Simulation summary

With PBE, we obtain for hexagonal Ga2 Ti1 (P6/mmm, hexagonal) a density of states N(E) averaged over approximately E<sub>F</sub> ± 0.2 eV of 0.856 states/eV per atom, an average v<sub>F</sub> of 2.768 10⁵ m/s and a maximum local spin moment of 0.393 Bohr magnetons.

With PBEsol, we obtain for hexagonal diamond Sn (P6<sub>3</sub>/mmc, hexagonal) (remark: doubtful) a density of states N(E) averaged over approximately E<sub>F</sub> ± 0.2 eV of 0.055 states/eV per atom.

With PBE, we obtain for B2 MgAu (Pm-3m) a density of states N(E) averaged over approximately E<sub>F</sub> ± 0.2 eV of 0.281 states/eV per atom, an average v<sub>F</sub> of 13.44 10⁵ m/s, an orientationally averaged unscreened plasma frequency of 8.842 eV and a direction-averaged resistivity scaling figure of merit (ρ<sub>0λ</sub>) of 8.707 10⁻¹⁶ Ω m².

With PBE, we obtain for hcp Os (under an applied pressure of 1.5 GPa) a density of states N(E) averaged over approximately E<sub>F</sub> ± 0.2 eV of 0.598 states/eV per atom, an average v<sub>F</sub> of 7.717 10⁵ m/s, an orientationally averaged unscreened plasma frequency of 8.384 eV, an unscreened plasma energy in the basal plane of 7.901 eV, a Drude plasma energy ħω_p along the c axis of 9.277 eV and a direction-averaged resistivity scaling figure of merit (ρ<sub>0λ</sub>) of 5.575 10⁻¹⁶ Ω m².

Calculations on tetragonal C1 N1 Ta1 Ti1 (P4/mmm, tetragonal) with SCAN yield a density of states N(E) averaged over approximately E<sub>F</sub> ± 0.2 eV of 0.346 states/eV per atom and an average v<sub>F</sub> of 7.993 10⁵ m/s.

With PBEsol+D3(BJ), we obtain for rhombohedral N1 Sr2 (R-3m, rhombohedral) a density of states N(E) averaged over approximately E<sub>F</sub> ± 0.2 eV of 0.321 states/eV per atom and an average v<sub>F</sub> of 4.693 10⁵ m/s.

In the lab, unstrained Pt (Fm-3m) shows a plasma energy of 5.1 eV. Calculations on Pt (uniaxial [110] strain of -1.6%) with r²SCAN yield a density of states N(E) averaged over approximately E<sub>F</sub> ± 0.2 eV of 1.718 states/eV per atom, an average v<sub>F</sub> of 4.373 10⁵ m/s, an orientationally averaged unscreened plasma frequency of 8.928 eV, a direction-averaged resistivity scaling figure of merit (ρ<sub>0λ</sub>) of 3.631 10⁻¹⁶ Ω m², a strain energy of 2.043 meV atom⁻¹ and an applied uniaxial stress (σ > 0 for tension) of -3.043 GPa.

With r2SCAN+rVV10, we obtain for L12 YIn<sub>3</sub> a density of states N(E) averaged over approximately E<sub>F</sub> ± 0.2 eV of 0.454 states/eV per atom.